Computed values

pristine (0001) facet of α-phase Al2O3, surface Al atom (bonded to H and 3 O; 0.5 Å above the adsorbate-free surface's top heavy atom) beside reacted SiH3(NiPr2) (split into C6H16NSi (on Al and O) and H (on Al)), adsorbate coverage of 0.73 per nm² by PBEsol ΔSCF on r²SCAN+rVV10 geometries (remark: its lab check passed, but had no case like this; other products may be lower) => Al 2p3/2 binding energy shift relative to the substrate peak -1.09 eV
decomposition of surface-bound N2H4 to surface-bound NH2NH and H on Mo(110) with 8.9 coadsorbed Cl atoms per nm², simulation cell of 1.12 nm² in the surface plane by optB88-vdW//rev-vdW-DF2 (remark: not checked against measurements; the layer rearranges into a higher form than its reference, and a lower one may exist) => ΔE_rxn (species adsorbed separately) -0.38 eV
a-InGaZnO4, O atom (bonded to 2 In, 1 Ga and 1 Zn; 3.42 Å from the defect) at an O vacancy holding one H (charge -1; as H on metal; the missing O was bonded to 1 In, 1 Ga and 1 Zn; nearest metals In at 1.8 Å, Zn at 1.9 Å, Ga at 2.1 Å, In at 2.7 Å and In at 3.5 Å) by LAK on r²SCAN geometries (remark: such values missed their lab check; a learned potential made the glass; it may ionize in a larger cell; metals trap two of the electrons, and in HSE06 such forms are almost never as stable as charge +1) => C_Q(¹⁷O) 2.64 MHz
gaseous RhF(NH2)⁺, triplet, cation of: amidofluororhodium by B2GP-PLYP-D3(BJ)//ωB97X-D3(BJ) (remark: the singlet is spin-contaminated, so the true gap may differ much; a ground state's spin is unsure; spin-contaminated) => ΔE_elec(singlet − triplet) 0.14 eV